Computed values

crystal  case  method  remark  C-H bond distance [Å]  C-S bond distance [Å]  height h above the top non-H atom of the adsorbate-free slab [Å]
hydroxylated monoclinic ZrO$_{2}$($\bar{1}$11) surface (4.5 bridging OH/nm²)  C atom (in CH3O3S; bonded to 3 H and S) of the adsorbed product of the step OH* + MeSO3H → O3SMe* + H2O, coverage 0.75 per nm²  r2SCAN+rVV10  the product may have lower forms  1.09  1.76  2.8